Computed values

Within DFT-LDA, Cd2SO4 (P2/c) (remark: doubtful: it includes the strain energy of another functional's geometry) is found to have an enthalpy of formation of -1.41 eV atom⁻¹.
Within DFT (r2SCAN), LaAu5 (P6/mmm) is found to have an enthalpy of formation of -0.50 eV atom⁻¹.